DFT results

We ran GGA-PBEsol on PtCoGeSi (space group P21/m) and found that its ⟨d_NN⟩ (Co site, 10-fold coordination) is 2.570 Å.